{"formula": "diamond cubic Si", "sg": "Fd-3m", "case": "Cr on Si's site, charge -1, spin 3/2, about C3v symmetry, nucleus: Si with 4 Si at 2.36 Å, 3.84 Å from the atom with the most spin, mean of 6 alike", "xc": "r²SCAN on HSE06 geometries", "net spin on the atom (in its Voronoi cell) [electrons]": -0.002}
{"formula": "4H-SiC", "sg": "P63mc", "case": "N on C's site next to a vacancy of Si, 4H polytype, charge 0, spin 3/2, on the hexagonal site of C and the quasi-cubic site of Si, about Cs symmetry, nucleus: C with 4 Si at 1.87 to 1.90 Å, 2.9 Å from the atom with the most spin, mean of 2 alike", "xc": "r²SCAN on HSE06 geometries", "remark": "a state with opposed spins is lower; not HSE06's ground state", "net spin on the atom (in its Voronoi cell) [electrons]": 0.052}
{"formula": "beta-Si3N4", "sg": "P63/m", "case": "Si on N's site next to interstitial H, charge -1, spin 1/2, on the N site with 3 Si at a mean 1.74 Å, about C1 symmetry, nucleus: Si with 1 H at 1.57 Å and 3 Si at 2.14 to 2.22 Å, part of the defect and with the most spin", "xc": "r²SCAN on HSE06 geometries", "remark": "this charge is never the stable one", "net spin on the atom (in its Voronoi cell) [electrons]": 0.255}
{"formula": "monoclinic HfO2", "sg": "P21/c", "case": "In on Hf's site next to a vacancy of O, charge +2, spin 1/2, on the O site with 3 Hf at a mean 2.08 Å, about C1 symmetry, nucleus: Hf with 7 O at 2.06 to 2.24 Å, 3.38 Å from the atom with the most spin", "xc": "r²SCAN on HSE06 geometries", "net spin on the atom (in its Voronoi cell) [electrons]": -0.003}
{"formula": "alpha-quartz SiO2", "sg": "P3221", "case": "F on O's site next to F on O's site, charge -1, spin 1/2, about C1 symmetry, nucleus: Si with 4 O at 1.58 to 1.63 Å, 3.14 Å from the atom with the most spin", "xc": "r²SCAN on HSE06 geometries", "remark": "this charge is never the stable one", "net spin on the atom (in its Voronoi cell) [electrons]": 0.009}
{"formula": "bixbyite In₂O₃", "case": "Al_In, charge +1, spin 1/2, on the In site with 6 O at a mean 2.19 Å, about C2 symmetry, nucleus: Al with 6 O at 1.93 to 2.00 Å, part of the defect, 1.93 Å from the atom with the most spin", "xc": "PBEsol on HSE06 geometries", "net spin on the atom (in its Voronoi cell) [electrons]": -0.008}
{"formula": "sapphire (Al₂O₃)", "case": "Si_Al, charge 0, spin 1/2, about C3 symmetry, nucleus: O with 1 Si at 1.73 Å and 3 Al at 1.88 to 2.10 Å, 1.73 Å from the atom with the most spin, mean of 3 alike", "xc": "r²SCAN on HSE06 geometries", "remark": "this charge is never the stable one", "net spin on the atom (in its Voronoi cell) [electrons]": 0.048}
{"formula": "ordered Hf₀.₅Zr₀.₅O₂", "sg": "Pc, #7", "case": "F_O–Hᵢ complex, polar orthorhombic phase, Hf and Zr in alternate (001) planes, charge +1, spin 1/2, on the O site with 1 Hf and 2 Zr at a mean 2.11 Å, about C1 symmetry, nucleus: Zr with 7 O at 2.07 to 2.21 Å, 3.34 Å from the atom with the most spin", "xc": "HSE06", "remark": "this charge is never the stable one", "net spin on the atom (in its Voronoi cell) [electrons]": 0.078, "net s spin on the atom (in its PAW sphere) [electrons]": 0.006, "net d spin on the atom (in its PAW sphere) [electrons]": 0.055}